First-principles data

## tetragonal LaBC<sub>5</sub> (#109)
DFT-r2SCAN results
average volume per atom: 11 A^3/atom

## monoclinic Fe<sub>2</sub>K<sub>3</sub>S<sub>4</sub> (#11)
DFT-r2SCAN results
formation energy: -1.1 eV/atom

## monoclinic TcVKO<sub>5</sub> (#11)
r²SCAN+U results
calculated density: 3.92 g/cm^3

## hexagonal Ga<sub>2</sub>Ni<sub>2</sub>MnTi (#194)
DFT-r2SCAN results
calculated density: 7.56 g/cm^3
formation energy ΔE<sub>cp</sub> relative to the most competing phases: 21 meV atom⁻¹
E<sub>coh</sub>: 4.27 eV/atom
Fermi-level density of states: 0.46 per eV per atom

## monoclinic NbLiN<sub>2</sub> (#11)
PBEsol, harmonic results
PBEsol frequency of the lowest zone-center optical mode (imaginary given as negative): 52 1/cm
PBEsol maximum zone-center phonon frequency without the nonanalytic term: 705 1/cm
minimum phonon wavenumber over wave vectors that double the unit cell (DFT-PBEsol, negative when imaginary): 13 1/cm
GGA-PBEsol frequency of the leading phonon instability (negative, 0 if absent): 0 1/cm
maximum phonon frequency (PBEsol): 727 1/cm
average phonon wavenumber in GGA-PBEsol: 378 1/cm

## Ag2Te (Pm-3m)
DFT-PBE results
calculated density: 1.94 g/cm^3
formation energy ΔE<sub>cp</sub> relative to the most competing phases: 299 meV atom⁻¹
E<sub>coh</sub>: 2.25 eV/atom
experimental value: Ag2Te (P21/c): cohesive energy = 2.82 eV per atom (heats of formation); Ag2Te (hessite, orthorhombic, P21/c): density = 8.35 g/cm³ (calculated from X-ray cell)

## cubic Tl<sub>2</sub>RbSbF<sub>6</sub> (#225)
DFT-HSE06 results
computed E<sub>g</sub>: 3.0 eV

## lorandite (TlAsS<sub>2</sub>)
DFT-r2SCAN results
magnetization M: 0.0 Bohr magnetons per atom